Within r2SCAN+rVV10, antimony on the sulfur site in wurtzite CdS (P63mc, hexagonal) (remark: this charge state isn't settled) is found to have a Bader charge of the Sb atom in charge state +1 of -0.18 e.
Within r²SCAN, interstitial H next to interstitial H in BN (F-43m) (charge 0) is found to have a Q_B (Bader, single atom at r = 0.2 Å from the defect centre) of 2.04 e, a mean Bader charge per atom for 3 N atoms lying 1.5 Å from the defect center of -2.18 e, a Q_N (Bader, single atom at r = 2.3 Å from the defect centre) of -1.87 e, a mean Bader charge per atom for 3 B atoms lying 2.3 Å from the defect center of 2.19 e, a mean Bader charge per atom for 3 N atoms lying 2.7 Å from the defect center of -2.19 e and a mean Bader charge per atom for 3 B atoms lying 3.0 Å from the defect center of 2.20 e.
The initial uptake of bis(cyclopentadienyl)dihydridomolybdenum after the inhibitor acetic acid (100 Pa; a full layer wherever it stays) on bare TiN(100) vs. amorphous Al2O3 (7.2 OH nm⁻²) (partial pressure of the precursor: 10 Pa) was studied in transition-state theory on rev-vdW-DF2//r2SCAN+rVV10 (no better than guessing on published processes) (remark: this method missed its lab check on sticking probabilities; first steps on ideal surfaces, not a film's selectivity; one patch of a glass that a learned potential made; the slab has a lower form; this approach missed its lab check on selectivity; uptake on Al2O3 is rough; uptake on TiN(100) is rough), where its orders of magnitude in uptake-rate ratio, TiN(100) over Al2O3, at 150 °C equals -0.4.
Within HSE06 ΔSCF on r2SCAN+rVV10 geometries, a Mo atom (in F4Mo; bonded to 4 F, and to 3 O of the surface) of the adsorbed product of the step O-H* + O-MoF5* → (O)2MoF4* + HF (earlier: MoF6 binds at O-H and loses F as HF) on hydroxylated α-Al2O3(0001) (15.3 bridging OH/nm²) (surface concentration Γ = 0.73 nm⁻²) (remark: its lab check passed, but had no case like this; its calibration, in a metal, may not carry over; the product may have lower forms; less sure, as electrons probably drifted into a level that the hole pulls down; functionals disagree widely; less sure for a transition metal in a compound) is found to have a Mo 3d5/2 binding energy (referenced to the vacuum level of the adsorbate-free surface, calibrated to one measured line) of 238.86 eV.
the Σ5 (310)[001] symmetric tilt GB in CsCl-type NiAl with Mn on Ni sites (solute coverage 1.29 atoms/nm²) was studied in RPBE (remark: not checked against measurements), where its segregation energy from the same sort of site in bulk NiAl (negative if bound) at the most stable site equals -0.50 eV.
the gas-phase reaction Sc(N(CH3)2)3 → Sc(N(CH3)2)2(CH3N) + CH3 was studied in optB88-vdW//PBE0-D3(BJ) (remark: not checked against measurements), where its reaction enthalpy ΔrH at T = 298 K equals 322.0 kJ mol⁻¹.
The band of the O-H stretch of OH bonded to Hf (one mode per cell) at the reacting site before the step O-H* + HfCl4 → O-HfCl3* + HCl on hydroxylated m-HfO2(-111) with 2.3 terminal and 2.3 bridging OH groups per nm² (supercell cross-section 1.3 nm²) was studied in rev-vdW-DF2, where its average length of the stretching bonds equals 0.972 angstrom.
Within r²SCAN, Pca2₁ Hf0.5Zr0.5O2 with 3.12% Te on the cation sites (zero stress, single Zr16Hf15TeO64 SQS, single domain, axis 1 ∥ long axis, axis 3 ∥ P (fluorite reference)) (remark: not checked against measurements) is found to have a second-order elastic constant C44 of 91 GPa, a second-order elastic constant C55 of 88 GPa and a second-order elastic constant C66 of 124 GPa.